Simulation summary

compound; system; theory; remark; result
SiGe (F-43m) with Sb on 3.12% of the Si sites (7.3×10²⁰ cm⁻³); ordered alloy, periodic array of neutral dopants, at the undoped r2SCAN lattice, no spin-orbit coupling; TASK on r²SCAN geometries; the same calculation in HSE06 missed its lab check; "optical effective mass (undoped host with as many electrons in rigid bands) 0.353 m_e; unscreened plasma energy (undoped host with as many electrons in rigid bands) 1.69 eV"
F-43m phase of SiGe with Bi-for-Ge substitution at 6.25% of the Ge positions (doping level 1.5×10²¹ cm⁻³); ordered alloy, neutral dopants in a periodic supercell, undoped r2SCAN lattice parameters, without SOC; TASK on r²SCAN geometries; "the same calculation in HSE06 missed its lab check; the sampled k-points may miss some valleys"; "optical effective mass (undoped host with as many electrons in jellium) 0.380 m_e; unscreened plasma energy (undoped host with as many electrons in jellium) 2.31 eV"
2H-MoSe2 (P63/mmc) with Ta on 2% of the Mo sites (3.2×10²⁰ cm⁻³); bulk layered crystal, periodic array of neutral dopants, at the undoped r2SCAN+rVV10 lattice, no spin-orbit coupling; LAK on r²SCAN+rVV10 geometries; the same calculation in HSE06 missed its lab check; "optical effective mass (undoped host with as many holes in rigid bands) 0.944 m_e; unscreened plasma energy (undoped host with as many holes in rigid bands) 0.687 eV"